Ti2Ge2O7 (No. 12) / TM / net magnetic moment: 0.17 μB/atom
SrAuAs (No. 194) / r²SCAN-L / formation energy: -0.98 eV/atom
zirconium(IV) molybdate (ZrMo2O8) (No. 31), -1% uniaxial strain along [010] / r²SCAN / static dielectric constant: 11.9
RbKAuBi (No. 11) / r²SCAN (remark: doubtful) / static dielectric constant: 13.2